Simulation summary

ScMgPd2 (space group Fm-3m, #225) was studied in r2SCAN meta-GGA, where its modulus of rigidity (G) equals 33 GPa and its tensile modulus equals 90 GPa. Within r2SCAN meta-GGA, PtCu7 (space group Fm-3m) is found to have a net magnetization of 0.00 μB/atom. rhombohedral BiAlO3 (space group R3c) was studied in RPA on RPBE's orbitals, for r2SCAN+rVV10's lowest face, where its E_surf (RPA) equals 0.87 J/m2. AgTaO3(01-18) (space group R-3c, #167) was studied in r2SCAN+rVV10, where its surface energy σ equals 1.28 J/m2. Within HSE06 hybrid DFT, V2W10O33 (space group P-1, #2) (remark: the magnetic order is undecided) is found to have a maximum on-site magnetic moment of 0.63 μ_B, a net magnetization of 0.00 T and a min(E_non-FM) − E_FM of -46 meV per magnetic atom. NaSn2Sb2 (space group R-3m, #166) was studied in r2SCAN+rVV10, where its crystallographic density D_x equals 5.27 g/cm3, its formation energy ΔE_cp relative to the most competing phases equals 16 meV atom⁻¹, its E_coh equals 2.92 eV/atom and its D(E_F) equals 0.27 per eV per atom. In3Ga3As2Se6 (space group P2, #3) was studied in r2SCAN+rVV10, where its modulus of rigidity (G) equals 20 GPa and its tensile modulus equals 50 GPa. Rb2BiInS4 (space group P2/c, #13) was studied in the study of doping limits (r2SCAN+rVV10, against HSE06's band edges), where its E_pin(p-type) − E_VBM equals 0.28 eV, its n-type doping limit (E_CBM − E_F) equals 0.82 eV and its max(n-type doping limit below CBM, p-type doping limit above VBM) equals 0.82 eV.